Simulation summary

tetragonal Fe$_2$NScW (space group P4/mmm, no. 123) by r2SCAN meta-GGA -> density of states within about 0.4 eV of the Fermi energy 0.530 states/eV per atom, ω$_{max}$(Γ) of the simulation cell 774.3 cm-1, maximum local spin moment 2.376 μ_B
tetragonal InSn$_7$ (space group I$\bar{4}$2m, no. 121) by HSE06 hybrid DFT -> mean atomic volume 27.2 Å³/atom
tetragonal O$_5$SSc$_2$Sr$_3$ (space group P4/mmm, no. 123), under biaxial strain of +2.25% in the (001) plane, other dimensions fixed by r2SCAN meta-GGA -> average nearest-neighbour interatomic distance 2.340 Å, shortest S–X distance (X in the first shell) 3.402 Å, maximum first-shell bond length around sulfur 4.160 Å
cubic ordered Sr$_{0.5}$Ba$_{0.5}$ (space group Pm$\bar{3}$m, no. 221) by TM -> density of states within about 0.2 eV of the Fermi energy 1.540 states/eV per atom, mean Fermi velocity ⟨v$_F$⟩ 2.460 10⁵ m/s